[r2SCAN+rVV10] one adsorbed B atom on an Os(0001) substrate: shortest distance to an Os atom at the transition state of the lowest-barrier hop = 1.98 Å, h_TS of the easiest hop (zero at the clean surface's outermost atom) = 1.34 Å, Bader charge at the saddle point of the lowest-barrier hop = 0.09 e, unsigned Hirshfeld spin moment of the adatom in the transition state for the easiest hop = 0.00 μ_B